Calculated properties

Formula; Space group; Case; Theory; Remark; Result
gallium mononitride; -; Ti_i center, overall spin moment 0 μB when the defect charge is +4, 1 μB when it is +3; DFT (r2SCAN); such values missed their lab check; emission linewidth at 0 K for electron capture by the +4 charge state 0.43 eV
baddeleyite-type hafnium dioxide; -; Mn_Hf center, overall spin moment 4 μB when the defect charge is -1, 5 μB when it is -2; DD-r2SCAN; such values missed their lab check; emission linewidth at 0 K for electron capture by the -1 charge state 0.67 eV
beta-Si3N4; P63/m; Pd on Si's site, net spin 1 μB at charge +1 and 2 μB at charge 0; DD-r2SCAN; "the spin is unsure; such values missed their lab check"; emission linewidth at 0 K for electron capture by the +1 charge state 0.46 eV
4H-SiC; P63mc; Cu on Si's site, on the hexagonal site of Si, net spin 2 μB at charge -1 and 1 μB at charge -2; HISS; such values missed their lab check; "emission linewidth at 0 K for electron capture by the -1 charge state 0.35 eV; emission linewidth at 0 K for hole capture by the -2 charge state 0.35 eV"
aluminium nitride; -; V_Al–Y_Al pair, total spin moment of 2 μB in the -1 charge state and 1 μB in the -2 charge state, with a metastable structure in the -2 charge state; DD-r2SCAN; such values missed their lab check; "emission linewidth at 0 K for electron capture by the -1 charge state 0.53 eV; emission linewidth at 0 K for hole capture by the -2 charge state 0.47 eV"
monoclinic ZrO2; P21/c; Si on Zr's site, net spin 0 μB at charge 0 and 1 μB at charge -1, in a metastable form at charge -1; HISS; "the host also self-traps holes; such values missed their lab check"; emission linewidth at 0 K for hole capture by the -1 charge state 0.56 eV
HfZrO4; Pc; Cu on Hf's site, net spin 2 μB at charge -1 and 1 μB at charge -2; DD-r2SCAN; "the host also self-traps holes; such values missed their lab check"; emission linewidth at 0 K for hole capture by the -2 charge state 0.51 eV
germanium; -; V_Ge–N_Ge pair, overall spin moment 1 μB when the defect charge is 0, 0 μB when it is -1; hybrid DFT (HSE06); "the spin is unsure; depends on the cell's size; such values missed their lab check"; emission linewidth at 0 K for electron capture by the 0 charge state 0.09 eV
hexagonal lanthanum(III) oxide; -; Zr_La center, overall spin moment 1 μB when the defect charge is 0, 0 μB when it is -1; hybrid DFT (HSE06); "the host also self-traps holes; such values missed their lab check"; emission linewidth at 0 K for hole capture by the -1 charge state 0.44 eV
zinc blende Si0.5Ge0.5; F-43m; B_i center, ordered alloy, total magnetic moment 1 μB for q = 0 and 0 μB for q = -1, metastable configuration for q = 0; HISS; "one charge is never the lowest (negative U); such values missed their lab check"; "emission linewidth at 0 K for electron capture by the 0 charge state 0.15 eV; emission linewidth at 0 K for hole capture by the -1 charge state 0.11 eV"
zinc monoxide; -; Rh_Zn center, overall spin moment 1 μB when the defect charge is +2, 2 μB when it is +1; DD-r2SCAN; such values missed their lab check; emission linewidth at 0 K for electron capture by the +2 charge state 0.51 eV
elemental silicon; -; Cu_Si center, overall spin moment 0 μB when the defect charge is -1, 1 μB when it is -2; hybrid DFT (HSE06); "the spin is unsure; such values missed their lab check"; emission linewidth at 0 K for hole capture by the -2 charge state 0.11 eV
alpha-quartz silicon(IV) oxide; -; N_O center, overall spin moment 2 μB when the defect charge is +1, 1 μB when it is 0; DD-r2SCAN; such values missed their lab check; "emission linewidth at 0 K for electron capture by the +1 charge state 0.77 eV; emission linewidth at 0 K for hole capture by the 0 charge state 0.73 eV"
alpha-aluminium oxide; -; C_i center, overall spin moment 0 μB when the defect charge is 0, 1 μB when it is -1; DD-r2SCAN; "a lower electronic state was found; such values missed their lab check"; "emission linewidth at 0 K for electron capture by the 0 charge state 0.77 eV; emission linewidth at 0 K for hole capture by the -1 charge state 0.80 eV"